[r²SCAN+rVV10] Hf2NbGe2 in P4/mbm: G = 104 GPa, modulus of elasticity = 258 GPa
[DFT-HSE06] ZnMg8N6 in P63/mcm, #193: atomic volume = 12 Å³ per atom
[r²SCAN+rVV10] CaTlBr3 in Cmcm, #63: atomic volume = 32 Å³ per atom
[DFT-r2SCAN] Pd5InP in P4/mmm, (102) surface: work function φ = 4.4 eV